DFT results

crystal; space group; experimental value; theory; magnetic moment [μB/atom]
Heusler Ru2TiSn; Fm-3m, No. 225; -; r²SCAN+rVV10; 0.00
C2 Ta1 Y1; R-3m, No. 166; -; r²SCAN; 0.00
Cu11 Se7 Tl2; I4/mmm, No. 139; -; r²SCAN; 0.00
ZrBeBi; Cmcm; -; r²SCAN; 0.00
L12 Ni3Al; -; saturation moment per atom 0.0575 μB (L12); GGA-PBE; 0.18
As3 Ga4 Sb1; P222_1, No. 17; -; r²SCAN+rVV10; 0.00
inverse perovskite Ba3PbO; Pm-3m, No. 221; -; r²SCAN; 0.00
Cs2TlAgCl6; Fm-3m; -; r²SCAN+rVV10; 0.00
P2 Pt3; R-3m, No. 166; -; r²SCAN; 0.00
As1 Ni1 Sb1; Pbca, No. 61; -; r²SCAN; 0.00
Nb2 Tc1 W1; Fm-3m, No. 225; -; r²SCAN+rVV10; 0.00
layered perovskite NaYTiO4; P-42_1m, No. 113; -; r²SCAN; 0.00
trirutile Li2GeF6; -; -; r²SCAN; 0.00
Co2 Ge1 Li1; Fm-3m, No. 225; -; r²SCAN; 0.00
PbZrSi2O8; Pmma; -; r²SCAN+rVV10; 0.00
Bi1 F7 Pb2; Imm2, No. 44; -; GGA-PBEsol; 0.00
As2 Ni1 Pd2; Ibam, No. 72; -; r²SCAN; 0.00
Si1 Te1 Zr1; P4/nmm, No. 129; -; GGA-PBE; 0.00
Ge3 V4 Zn1; I4/mcm, No. 140; -; r²SCAN; 0.00
O8 P2 Pb2 Sn1; C2/c, No. 15; -; vdW-DF3-opt2; 0.00
Re1 Si1 Th1; P4/nmm, No. 129; -; GGA-PBE; 0.00
Se4 Te1 Zr1; Cmc2_1, No. 36; -; optB86b-vdW; 0.00
Ge1 La1 Pt1 Si2; P4/nmm, No. 129; -; GGA-PBEsol; 0.00
Br3 Rb1 Sn1; Cmc2_1, No. 36; -; r²SCAN+rVV10; 0.00